Computed values

compound  symmetry  system  functional  calculated minimum vertical band gap [eV]  observed
LiNbIrGa  F-43m  -  r2SCAN  1.400  -
Cu3AgO2  P2  -  LAK  0.730  -
Ca2NI  P63/mmc  -  MVS  3.043  -
NiAs-type barium oxide  P63/mmc  (10-10) in-plane biaxial strain of -1%  B3PW91  4.198  unstrained BaO (NaCl type, Fm-3m): smallest direct gap = 3.98 eV (single crystal, 2 K, direct gap at X point)